Calculated properties

Task: estimate the r2SCAN result for the (011) surface plane of orthorhombic Gd5Y3O12 [I212121] (GdO3-terminated, with GdY, GdO3 and GdO2 beneath and, on the other side, GdO2-terminated, with Y2O2 beneath).
Answer: mean surface energy 1.26 J/m², filled surface states above valence top 0.33 eV, empty surface states below conduction bottom 0.65 eV and mean tensile surface stress averaged over directions 0.2 N/m

Q: What does r²SCAN+rVV10 with HSE06 band edges give for S on Sb's site in Sb8Se3S9 [P-1] (site 2i at 0.36 0.17 0.47, in the growth that favours it most)?
A: The formation energy with Fermi level in mid gap is 0.72 eV.

Task: estimate the r²SCAN with HSE06 band edges result for Pt_i in cubic Li2PtH6 [Fm-3m] (in equilibrium with the phases into which the crystal would decompose) (remark: further charges may be stable).
Answer: formation energy with Fermi level in mid gap 1.11 eV

Q: What does r²SCAN with HSE06 band edges give for Pr_Li in cubic LiAlGe [F-43m] (remark: further charges may be stable)?
A: The unpaired electrons outside 4f shells (charge +2) is 0.00, the unpaired electrons outside 4f shells (charge +1) is 1 and the unpaired electrons outside 4f shells (charge 0) is 0.00.

Q: What does RPA+ on r²SCAN's orbitals give for Au_i migration in zinc-blende ZnS (q=+1) (remark: this method missed its lab check)?
A: The migration barrier (in all three dimensions) is 0.63 eV.

Task: estimate the r2SCAN result for the (211) surface plane of A15 Ta3Sn (Ta-terminated, with TaSn beneath).
Answer: surface energy 2.04 J/m²

Task: estimate the DD-RSH-CAM result for interstitial H in TaON [C2/m].
Answer: transition level above valence band (+1/-1) 3.55 eV and transition level below conduction band (+1/-1) 0.32 eV

Q: What does r2SCAN give for the (100) surface plane of krieselite (Al2GeO4F2) (terminated by 2 O, with O beneath)?
A: The outer atoms move out from slab middle (O) is 0.00 Å.

Q: What does r2SCAN give for the (101) surface of BaLa2FeS5 [I4/mcm] (ending in half a plane of S over La)?
A: The surface energy is 0.75 J/m².

Task: estimate the r²SCAN with HSE06 band edges result for F_O in hexagonal CuAuGa2O4 [P-6m2] (site 2h at 1/3 2/3 0.32, in the growth that favours it most) (remark: further charges may be stable).
Answer: formation energy with Fermi level in mid gap 1.62 eV

Q: What does r2SCAN give for the (010) surface of PrMoO4Br [P-1] (ending in O over Br)?
A: The surface energy is 0.42 J/m².

Task: estimate the r²SCAN with HSE06 band edges result for Mg on Na's site in NaLi3SiO4 [I41/a] (in the growth that favours it most) (remark: further charges may be stable).
Answer: formation energy with Fermi level in mid gap 0.21 eV